Simulation summary

According to transition-state theory on r²SCAN+rVV10, (tert-butyl)phosphine adsorbed on SiO2 (amorphous, dried, strained exposed Si, 1.4 free OH/nm²) (1.45 nm² slab cell, gas phase at 10 Pa) (remark: not checked against measurements; one patch of a glass that a learned potential made; the slab has a lower form) has a base-10 logarithm of the equilibrium fractional coverage of the intact adsorbate at 250 °C, without reactions of -2.1.

According to transition-state theory on r²SCAN+rVV10, Mo(CO)6 adsorbed on a full inhibitor layer of 2,2,6,6-tetramethyl-3,5-heptanedione (enol) (bound by Hthd + NH2* → C11H19O2* + NH3; 1.7 per nm²), less one molecule per cell, on amorphous Si3N4 surface with 4.3 NH2 nm⁻² and 4.3 NH nm⁻² (1.16 nm² slab cell, gas phase at 10 Pa) (remark: not checked against measurements; one patch of a glass that a learned potential made; the reference layer relaxed to a lower form; the slab has a lower form; with estimated vibrations) has a base-10 logarithm of the equilibrium fractional coverage of the intact adsorbate at 250 °C, without reactions of -7.0.

According to transition-state theory on optB88-vdW//r²SCAN+rVV10, Hf(NO3)4 adsorbed on a full inhibitor layer of acetylacetone (enol) (bound by Hacac → C5H7O2* + ½ H2; 2.7 per nm²), less one molecule per cell, on bare Cu(111) slab (1.48 nm² slab cell, gas phase at 10 Pa) (remark: not checked against measurements; with estimated vibrations) has a base-10 logarithm of the equilibrium fractional coverage of the intact adsorbate at 250 °C, without reactions of 0.0.

At the transition-state theory on rev-vdW-DF2//r²SCAN+rVV10 level, acetylacetone (enol) adsorbed on amorphous HfO2 with 6.7×10¹⁴ OH/cm² (1.19 nm² slab cell, gas phase at 10 Pa) (remark: not checked against measurements; one patch of a glass that a learned potential made) shows a base-10 logarithm of the equilibrium fractional coverage of the intact adsorbate at 250 °C, without reactions of -3.7.